Simulation summary

With r²SCAN, we obtain for a (100)-oriented surface of ordered YMg0.2Zn0.8 (P4/mmm, no. 123) (top layer 5 Y, then MgZn4 and, on the other side, top layer MgZn4, then 5 Y) an averaged surface energy E_surf of 1.32 J/m2 and an average of the principal surface stresses (mean of both faces, tension positive) of 1.1 N/m.